crystal; space group; system; theory; remark; specific surface energy [J m-2]
CaCu2As2; P4/nmm; (100) surface, 8.2 Å film; WC; doubtful: it includes the strain energy of another functional's geometry; 1.00
monoclinic Ba4SbBr5; C2/m; (110) surface plane, 14.2 Å thick; PBEsol; -; 0.33
orthorhombic LaIrZn; Pnma; (010) surface plane, 8.3 Å thick; HSE03; doubtful: it includes the strain energy of another functional's geometry; 1.11
orthorhombic HfRuSi; Pnma; (010) surface plane, 6.1 Å thick; PBEsol; -; 2.70
tetragonal ordered In0.2Al0.8Sb; I-4; (100) surface plane, 19.7 Å thick; r²SCAN; doubtful: it includes the strain energy of another functional's geometry; 0.98
tetragonal Cs2NiH4; I4/mmm; (100) surface plane, 6.1 Å thick; PBEsol; -; 0.17
monoclinic LaScNiS3; P21/m; (010) surface plane, 7.5 Å thick; PET-OMat-S (machine-learned potential); -; 0.83
Hf2PdCu2; P4/mbm; (100) surface, 3.4 Å film; HSE06; doubtful: it includes the strain energy of another functional's geometry; 1.79
rhombohedral Au3ZnSn3; R-3; (11-20) surface plane, 7.9 Å thick; PBEsol; -; 0.60
tetragonal Ta4CoAl; P4/mcc; (101) surface plane, 7.8 Å thick; mBEEF; doubtful: it includes the strain energy of another functional's geometry; 2.63
Ti6C2O; P42/mnm; (001) surface, 9.2 Å film; rMS-RPBEl; doubtful: it includes the strain energy of another functional's geometry; 3.11
tetragonal RhCo2Ni2Al5; P4/mmm; (101) surface plane, 5.6 Å thick; HSE06; doubtful: it includes the strain energy of another functional's geometry; 2.27
tetragonal Ti5NbCo4; P4/mmm; (110) surface plane, 8.3 Å thick; PET-OMat-S (machine-learned potential); -; 1.72
orthorhombic Y2IrSi; Amm2; (010) surface plane, 10.3 Å thick; HSE06; doubtful: it includes the strain energy of another functional's geometry; 1.41
monoclinic ScWN3; P21/m; (010) surface plane, 5.2 Å thick; PBEsol; -; 1.60
Pt2Ni; I41/amd; (001) surface, 22.8 Å film; PBEsol; -; 2.56